DFT results

PBE gives C (Fd-3m, #227) (-1% biaxial strain in the (001) plane) an average electron effective mass of 0.40 m0. Experiment gives unstrained C (diamond, Fd-3m) an electron mass of 0.386 m_e (single crystal, conductivity, time-resolved cyclotron resonance). PBEsol predicts that chalcopyrite CuGaTe2 has a modulus of rigidity (Hill average) of 26.83 GPa, a modulus of elasticity (Hill average) of 69.45 GPa, a second-order elastic constant C11 of 79.58 GPa, a second-order elastic constant C12 of 45.14 GPa and a second-order elastic constant C13 of 44.61 GPa. Experimentally, it has a Young's modulus of 60.4 GPa (chalcopyrite, ultrasound).